DFT results

Compound	Space group	Case	Method	Result
tetragonal Al1 Cu2 Pt1	#123	on the lattice of NiCu2Al	PBEsol+SOC	DOS within ~0.2 eV of E_F 0.378 states/eV per atom; Fermi velocity averaged over the Fermi surface 6.332 10⁵ m/s
MoP	P-6m2	-3% biaxial strain in the (11-20) plane	mTASK	DOS within ~0.2 eV of E_F 0.365 states/eV per atom; Fermi velocity averaged over the Fermi surface 6.597 10⁵ m/s
trigonal C1 N4 Ru2 W3	#156	-	GGA-PBEsol	DOS within ~0.2 eV of E_F 0.580 states/eV per atom; spin polarisation near the Fermi level 2.95 %; max. atomic spin moment m_s 0.227 Bohr magnetons
Ta7Ir	Pm-3	-	optB88-vdW	DOS within ~0.2 eV of E_F 0.873 states/eV per atom
trigonal Be1 Cd1 H1 P1	#156	-	TASK	DOS within ~0.2 eV of E_F 0.096 states/eV per atom
orthorhombic O5 Sn1 W1	#38	on the lattice of IrWO5	r²SCAN	DOS within ~0.2 eV of E_F 0.083 states/eV per atom
tetragonal Al1 Ba1 Cu1 Si2	#119	-	GGA-PBEsol	DOS within ~0.2 eV of E_F 0.230 states/eV per atom
monoclinic C1 Mo1 O2 Ta2	#6	-	HSE	DOS within ~0.2 eV of E_F 0.343 states/eV per atom
tetragonal Ru2 V1 Zn1	#123	at 16 GPa	PBEsol+SOC	DOS within ~0.2 eV of E_F 0.640 states/eV per atom; Fermi velocity averaged over the Fermi surface 3.561 10⁵ m/s
monoclinic S4 Se2 Ti3	#12	at 1 GPa	r²SCAN	DOS within ~0.2 eV of E_F 0.130 states/eV per atom
tetragonal Ba2 Ir1 N1 Zn1	#123	-	DFT-LDA	DOS within ~0.2 eV of E_F 0.433 states/eV per atom
tetragonal Cd3 Pt1	#123	-	WC	DOS within ~0.2 eV of E_F 0.331 states/eV per atom